Formula & System & Functional & Remark & Diagonal component of the surface stress tensor along the 5.23 Å cell edge (tension positive) [N/m] & Diagonal component of the surface stress tensor perpendicular to the 5.23 Å lattice vector (tension taken as positive) [N/m] & Shear surface stress along the 5.23 Å cell edge (absolute value) [N/m] \\
\hline
slab model of the monoclinic ZrO2 (100) surface (P21/c, free-standing, 6 cation layers) & clean surface, 1×2 supercell & r2SCAN+rVV10 & not checked against measurements & 0.64 & -0.65 & 0.00 \\